DFT results

At the r2SCAN ΔSCF on r2SCAN+rVV10 geometries level, a surface O atom (bonded to Si, and to Sb of the adsorbate; 0.3 Å below the adsorbate-free surface's top heavy atom) beside the adsorbed product of the step O-Sb(OEt)2* + H2S → O-Sb(OEt)(SH)* + EtOH (earlier: Sb(OEt)3 binds at O-H and loses OEt as EtOH) on low-cristobalite SiO2 (101) facet terminated by single silanols at 4.9/nm² (coverage = 0.61/nm2) (remark: its lab check passed, but had no case like this; the product may have lower forms) shows an O 1s core-level shift excluding final-state screening, relative to the same line of the substrate of -0.20 eV.
At the RPBE at r2SCAN's lattice level, nitrogen on the selenium site in sphalerite zinc selenide (defect charge -1, local symmetry Td) shows an average N–Zn bond length (4 bonds of the defect N, 64-site supercell, single k-point) of 1.976 Å.